Calculated properties

4H-SiC slab with SiO2-covered polar surfaces, O atom (bonded to 2 Si at 1.60 to 1.61 Å with an angle of 150°; 3.1 Å from the defect's centre; 3.6 Å into the amorphous SiO2 from the interface at the Si face (0001) of 4H-SiC) at an O vacancy with added 2 H (charge 0; 1.0 Å into the amorphous SiO2 from the interface at the Si face (0001) of 4H-SiC) in a stack by r²SCAN ΔSCF on HSE06 geometries (remark: atoms' shifts narrowly missed their lab check; one small model of the interface) -> core-level O 1s binding-energy shift (relative to the same atom without the defect) -0.15 eV
fluorinated monoclinic HfO2(001), with 7.6 bridging F per nm², O atom (bonded to C, and to Hf of the surface) of intact adsorbed CO2, coverage 0.95 per nm² by PBEsol ΔSCF on r²SCAN+rVV10 geometries (remark: not checked against measurements; one of several forms of this termination; the surface is metastable, as it has a lower form) -> core-level O 1s binding-energy shift (relative to O bonded to C in gaseous CO2) -0.45 eV
a-InGaO (In:Ga = 1:1), O atom (of a hydroxyl; neighbours Ga at 1.83 Å (which has 4 O), In at 2.16 Å (6 O), In at 2.26 Å (7 O); H at 1.110 Å; 1.11 Å from the defect) at interstitial H (charge +1; as a hydroxyl; nearest metals Ga at 2.4 Å, Ga at 2.5 Å, In at 2.6 Å, In at 2.6 Å and In at 2.7 Å) by LAK ΔSCF on r²SCAN geometries (remark: a learned potential made the glass; without the cell's charged background, about 0.2 eV higher per unit of positive charge) -> core-level O 1s binding-energy shift (relative to its element's mean in the defect-free film) 0.84 eV
a-GaZnO (Ga:Zn = 1:2), O atom (neighbours Ga at 1.84 Å (which has 4 O), Zn at 1.92 Å (4 O), Zn at 2.15 Å (4 O), Zn at 2.32 Å (4 O); 2.53 Å from the defect) at an O vacancy holding one H (charge +1; as H on metal; the missing O was bonded to 4 Zn; nearest metals Zn at 1.7 Å, Zn at 2.0 Å, Zn at 2.2 Å, Zn at 2.7 Å and Zn at 3.2 Å) by HSE06 ΔSCF on r²SCAN geometries (remark: not checked against measurements; a learned potential made the glass; without the cell's charged background, about 0.2 eV higher per unit of positive charge) -> core-level O 1s binding-energy shift (relative to its element's mean in the defect-free film) -0.13 eV
α-cristobalite-type SiO2(101) with a surface NH2 concentration of 4.9 × 10¹⁸ m⁻², O atom (in O2; bonded to O, and to Si of the surface) of reacted O3 (split into H2NO (with NH2 from the slab, with no bond to the surface) and O2 (on Si)), 0.61 nm⁻² coverage by HSE06 ΔSCF on r²SCAN+rVV10 geometries (remark: not checked against measurements; one of several forms of this termination; the surface is metastable, as it has a lower form; other products may be lower) -> core-level O 1s binding-energy shift (relative to O bonded to O in gaseous O3) -4.63 eV
amorphous In-Zn oxide (In:Zn = 5:1), O atom (neighbours Zn at 1.97 Å (which has 4 O), In at 2.12 Å (6 O), In at 2.21 Å (6 O), In at 2.29 Å (3 O); 3.16 Å from the defect) at an O vacancy (charge 0; the missing O was bonded to 3 In; nearest metals In at 1.6 Å, In at 1.9 Å, In at 2.1 Å, In at 3.6 Å and In at 3.6 Å) by r²SCAN ΔSCF (remark: not checked against measurements; a learned potential made the glass) -> core-level O 1s binding-energy shift (relative to its element's mean in the defect-free film) 0.58 eV